First-principles data

Task: estimate the r²SCAN+rVV10 result for a (001) slab of Zn4MgTe5 (space group I-4m2).
Answer: γ_surf 0.53 J/m^2

Task: estimate the r²SCAN+rVV10 result for a (30-1) slab of Zn2Hg2TeSe3 (space group C2).
Answer: γ_surf 0.39 J/m^2